First-principles data

| Formula | Case | Functional | Remark | ETS − EIS, with the reactants adsorbed separately as the initial state [eV] |
|---|---|---|---|---|
| the reaction N(CH3)2* + NH3* → HN(CH3)2* + NH2* on Mo(111) | - | RPBE//rev-vdW-DF2 | - | 0.51 |
| Al(CH3)3F* + RuOF3* → Al(CH3)2F* + RuO(CH3)F3* on Ru(0001) | - | r2SCAN+rVV10//rev-vdW-DF2 | the same calculation in rev-vdW-DF2 missed its lab check; a bond is so stretched that an adsorbate may be little more than its pieces; a pose with a barely broken bond is lower; the barrier may be far too high, as the path may not begin at the reactant's lowest pose; the path may not begin at the reactant's pose; only an estimate, as no saddle converged; a reactant or product has no intact minimum | 2.36 |
| RhCl3* + AlH2* → AlH2Cl* + RhCl2* on Rh(111) | - | RPBE//rev-vdW-DF2 | a bond is so stretched that an adsorbate may be little more than its pieces; only an estimate, as no saddle converged | 0.17 |
| reaction Ir(Me-amd)* + O* → Ir(CH3NC(CH3)NCH2)* + OH* on Ir(111) | Me-amd: N,N'-dimethylacetamidinate | rev-vdW-DF2 | this method missed its lab check | 1.33 |
| reaction WCp2* + O* → W(Cp)* + cyclo[CH(O)CHCHCHCH]* on W(110) | - | RPBE//rev-vdW-DF2 | the saddle is only one stage's, and another may be higher; DFT didn't follow the whole path | 2.28 |
| surface reaction MoO2Cl2* + H* → MoO2Cl* + HCl* on the Si-terminated Mo3Si(110) surface | - | RPBE//rev-vdW-DF2 | - | 0.72 |
| the reaction Al(C2H5)* + H* → Al* + C2H6* on Al-terminated Al3Ta(110) | - | rev-vdW-DF2 | this method missed its lab check; a lower minimum lies just before the saddle | 1.24 |
| reaction Al(C2H5)2* + TiCpCl3* → Al(C2H5)2Cl* + TiCpCl2* on Al-terminated Al3Ti(110) | - | RPBE//rev-vdW-DF2 | a lower minimum lies just before the saddle | 0.50 |